DFT results

TiHf [Cmcm] by DFT-r2SCAN -> T_C 25 K
AgNa2K3F9 [C2/m] by DFT-r2SCAN -> T_C 8.9 K, mean-field ordering temperature 11 K, Weiss constant θ 11 K, magnon band width 14 meV
CoNiCa2O6 [I4/m] by DFT-r2SCAN -> T_C 145 K, mean-field ordering temperature 226 K, Weiss constant θ 226 K
Mg3MnO8B2 [C2/m] by r2SCAN+U -> T_C 11 K, mean-field ordering temperature 68 K, Weiss constant θ 68 K
EuRb2Br4 [Pbam] by r2SCAN+U -> T_C 0.14 K, mean-field ordering temperature 0.24 K, Weiss constant θ 0.24 K, magnon band width 0.043 meV, spin wave stiffness D 0.086 meV Å², exchange stiffness parameter 0.00 pJ/m
CuRuNi2 [P4/mmm] by DFT-r2SCAN -> T_C 100 K, Weiss constant θ 125 K
FeSc6Te2 [P-62m] by DFT-r2SCAN -> T_C 277 K
Bi2FeZr3Sc3 [P-62m] by DFT-r2SCAN -> T_C 412 K, magnon band width 256 meV
ScVRh4Ga2 [P4/mmm] by DFT-r2SCAN -> T_C 60 K, mean-field ordering temperature 68 K, Weiss constant θ 68 K, magnon band width 35 meV
Cd3NaK4F12 [Im-3m] by DFT-r2SCAN -> T_C 68 K, Weiss constant θ 123 K, magnon band width 1170 meV
ScTiAu6 [Pmm2] by DFT-r2SCAN -> T_C 62 K, mean-field ordering temperature 93 K, Weiss constant θ 93 K
Hf4CoNi [I422] by DFT-r2SCAN -> T_C 93 K, mean-field ordering temperature 136 K, Weiss constant θ 136 K, magnon band width 110 meV